DFT results

## SrPbTi2O6 in I-42m
GGA-PBE results
remark: doubtful: the cell and its end members may not have kept one structure
mixing energy relative to SrTiO3 and PbTiO3 in the I4/mcm structure: -0.487 meV/atom